Calculated properties

formula & space group & system & method & remark & share of the mode's kinetic energy (on an N 1.78 Å from the defect's Si, the 3rd highest in share of 3 such) & angle of the motion from the c axis (for the defect's Si) [degrees] \\
\hline
wurtzite GaN & P63mc & Al on Ga's site next to Si on Ga's site, charge +1, Cs symmetry, local vibrational mode: the 6th highest of 9 found about its light atoms, in a phonon gap & DFT-r2SCAN & further local modes may be missing & 0.02 & 90 \\